Calculated properties

Q: What does r2SCAN+D3(BJ)-ATM give for substitutional Ga on the Si site (GaSi) (next to 1 Ge, 4 Si and 5 W) in tetragonal WGeSi (space group P4mm, no. 99) (site fraction 1/16)?
A: The ΔE$_{sub}$ is 0.48 eV.

Task: estimate the MACE-MPA-0 (machine-learned potential) result for substitutional Hf on the Sn site (HfSn) (6-fold site) in monoclinic Sn$_3$O$_4$ (space group P2$_1$/c, no. 14) (site fraction 1/12) (remark: doubtful: it includes the strain energy of another functional's geometry).
Answer: ΔE$_{sub}$ -5.46 eV

Task: estimate the LDA result for substitutional Hf on the vanadium site (Hf$_\text{V}$) (site 2 of 4) in trigonal ZrNb$_3$V$_8$ (space group P3m1, no. 156) (site fraction 1/24) (remark: doubtful: it includes the strain energy of another functional's geometry).
Answer: ΔE$_{sub}$ 0.73 eV

Q: What does optB88-vdW give for substitutional Sn on the Se site (SnSe) (site 1 of 2) in ε-InSe (space group P$\bar{6}$m2, no. 187) (site fraction 1/16) (remark: doubtful: it includes the strain energy of another functional's geometry)?
A: The ΔE$_{sub}$ is 2.46 eV.

Task: estimate the HSE result for substitutional P on the O site (PO) (next to 4 Sn) in a sheet of Sn$_3$CuO$_4$ (site fraction 1/16).
Answer: ΔE$_{sub}$ 5.23 eV

Q: What does LDA give for Pt substituting for Mn in B2 NiMn (space group Pm-3m) (1 in 16) (remark: doubtful: it includes the strain energy of another functional's geometry)?
A: The ΔE$_{sub}$ is -1.40 eV.

Task: estimate the HSE result for Ti substituting for Hf (site 2 of 2) in BaHf3N4 (space group P63/mmc) (1 in 18).
Answer: ΔE$_{sub}$ 0.62 eV

Task: estimate the GGA-PBEsol result for In substituting for Si (next to 4 Ir and 1 Si) in La2Ir3RhSi4 (space group C222) (1 in 12).
Answer: ΔE$_{sub}$ 2.02 eV

Q: What does SG4 give for substitutional Ce on the Ba site (CeBa) in orthorhombic Ba$_2$CuO$_3$ (space group Immm, no. 71) (site fraction 1/10) (remark: doubtful: it includes the strain energy of another functional's geometry)?
A: The ΔE$_{sub}$ is -2.15 eV.

Task: estimate the r²SCAN result for In substituting for Nb in NbCo2 (space group Fd-3m) (1 in 8) (remark: doubtful: the cells may be in different spin or electronic states, so their differences needn't come from the stated change).
Answer: ΔE$_{sub}$ -1.99 eV

Q: What does GGA-PBEsol give for substitutional Re on the vanadium site (Re$_\text{V}$) in trigonal CV$_2$ (space group P$\bar{3}$m1, no. 164) (site fraction 1/18)?
A: The ΔE$_{sub}$ is 0.34 eV.

Task: estimate the PET-OMAD-S (machine-learned potential) result for substitutional Pb on the In site (PbIn) (3-fold site) in rhombohedral In$_2$S (space group R$\bar{3}$m, no. 166) (site fraction 1/16).
Answer: ΔE$_{sub}$ 0.24 eV

Q: What does r²SCAN give for substitutional Ca on the Na site (CaNa) in α-Na$_2$UO$_4$ (site fraction 1/8)?
A: The ΔE$_{sub}$ is -2.59 eV.

Task: estimate the HSE result for Li substituting for Cu in YCuOSe (space group P4/nmm) (1 in 8) (remark: doubtful: it includes the strain energy of another functional's geometry).
Answer: ΔE$_{sub}$ -1.66 eV

Q: What does GGA-PBEsol give for substitutional Ga on the B site (GaB) in trigonal YNi$_3$AuB (space group P$\bar{3}$1m, no. 162) (site fraction 1/6)?
A: The ΔE$_{sub}$ is 1.73 eV.

Task: estimate the HSE result for Zn substituting for Al in NbCo4Al (space group F-43m) (1 in 4).
Answer: ΔE$_{sub}$ 0.68 eV

Task: estimate the HSE result for substitutional Cr on the Si site (CrSi) in fluorite-type CoSi$_2$ (site fraction 1/16).
Answer: ΔE$_{sub}$ 1.86 eV

Q: What does PET-OMAD-S (machine-learned potential) give for P substituting for Ge in LaYGeSe (space group R3m) (1 in 7)?
A: The ΔE$_{sub}$ is -1.67 eV.

Task: estimate the vdW-DF3-opt1 result for substitutional Sb on the Ir site (SbIr) in pyrochlore Y$_2$Ir$_2$O$_7$ (site fraction 1/8) (remark: doubtful: it includes the strain energy of another functional's geometry).
Answer: ΔE$_{sub}$ -1.62 eV

Task: estimate the vdW-DF3-opt1 result for substitutional Ta on the Ti site (TaTi) in tetragonal TiPtNiZn (space group I$\bar{4}$m2, no. 119) (site fraction 1/8) (remark: doubtful: it includes the strain energy of another functional's geometry).
Answer: ΔE$_{sub}$ 1.09 eV

Task: estimate the r²SCAN result for substitutional Bi on the Sb site (BiSb) in trigonal ordered Cs$_{0.5}$Rb$_{0.5}$CdSb (space group P$\bar{3}$m1, no. 164) (site fraction 1/8).
Answer: ΔE$_{sub}$ 0.33 eV

Q: What does r²SCAN give for Al substituting for P (site 1 of 5) in BeP2 (space group C2/c) (1 in 16)?
A: The ΔE$_{sub}$ is 2.30 eV.

Task: estimate the HSE result for substitutional Mn on the Ti site (MnTi) (site 1 of 3) in tetragonal ordered Hf$_{0.5}$Ti$_{1.5}$CN (space group P4mm, no. 99) (site fraction 1/12) (remark: doubtful: it includes the strain energy of another functional's geometry).
Answer: ΔE$_{sub}$ 2.85 eV

Q: What does HSE give for substitutional F on the O site (FO) in trigonal La$_9$Al$_3$O$_2$ (space group P$\bar{3}$m1, no. 164) (site fraction 1/4)?
A: The ΔE$_{sub}$ is 0.89 eV.

Q: What does HSE give for substitutional Hg on the Zn site (HgZn) (site 1 of 3) in orthorhombic MgLa$_2$Pt$_3$Zn$_4$ (space group C222, no. 21) (site fraction 1/12)?
A: The ΔE$_{sub}$ is 0.46 eV.

Task: estimate the SevenNet-l3i5 (machine-learned potential) result for substitutional Cd on the Hg site (CdHg) in tetragonal AgHg$_2$GaTe$_4$ (space group I$\bar{4}$2m, no. 121) (site fraction 1/8).
Answer: ΔE$_{sub}$ -0.56 eV

Task: estimate the TPSS result for substitutional Nb on the Ti site (NbTi) in C15 TiCo$_2$ (space group Fd$\bar{3}$m, no. 227) (site fraction 1/8) (remark: doubtful: it includes the strain energy of another functional's geometry).
Answer: ΔE$_{sub}$ 0.47 eV

Task: estimate the PET-OMat-S (machine-learned potential) result for S substituting for Se in BeZn3Se4 (space group P-43m) (1 in 16).
Answer: ΔE$_{sub}$ -0.23 eV

Q: What does vdW-DF-cx give for substitutional Sn on the Fe site (SnFe) in cubic perovskite BaFeO$_3$ (site fraction 1/8) (remark: doubtful: it includes the strain energy of another functional's geometry)?
A: The ΔE$_{sub}$ is -0.79 eV.

Q: What does GGA-PBEsol give for Pd substituting for Ti in α-Ti (space group P63/mmc) (1 in 36)?
A: The ΔE$_{sub}$ is -0.88 eV.

Task: estimate the AM05 result for substitutional Li on the Mg site (LiMg) (site 1 of 3) in trigonal ordered Mg$_{0.375}$Cd$_{0.125}$Zn$_{0.5}$S (space group P3m1, no. 156) (site fraction 1/9) (remark: doubtful: it includes the strain energy of another functional's geometry).
Answer: ΔE$_{sub}$ 1.98 eV

Task: estimate the GGA-PBEsol result for substitutional P on the O site (PO) (site 4 of 4) in orthorhombic SnAl$_4$O$_7$ (space group Pmn2$_1$, no. 31) (site fraction 1/28).
Answer: ΔE$_{sub}$ 7.07 eV